{"compound": "polar orthorhombic (Pca21) Hf0.5Zr0.5O2 with Lu on 12.5% of the cation sites and Nb on 12.5% of the cation sites", "system": "0 GPa, one Hf12Zr12Lu4Nb4O64 quasirandom supercell, spatially uniform +P to −P switching, tetragonal pathway", "method": "DFT-LDA", "remark": "not checked against measurements", "switching barrier [meV per formula unit]": 45.6, "energy of the reversed state relative to the start, with the dopants left in place [meV per formula unit]": -2.6, "spontaneous polarization (half the charge switched along c) [μC/cm²]": 57.2}